Calculated properties

An In atom (with a share of the trapped electrons; neighbours O at 2.16, 2.19 and 2.30 Å; nearest metal In at 2.90 Å; 3.25 Å from the defect) at an O vacancy holding one H (charge -1; as H on metal; the missing O was bonded to 2 In and 1 Ga; nearest metals Ga at 1.8 Å, In at 2.2 Å, Zn at 2.7 Å, Ga at 3.0 Å and In at 3.2 Å) in reduced-density amorphous InGaZnO4 (ρ = 4.75 g cm⁻³) was studied in LAK on r²SCAN geometries (remark: such values missed their lab check, which had only other elements; a learned potential made the glass; it may ionize in a larger cell; metals trap two of the electrons, and in HSE06 such forms are almost never as stable as charge +1), where its ¹¹⁵In NQCC (C_Q) equals -326 MHz and its EFG asymmetry parameter η equals 0.28.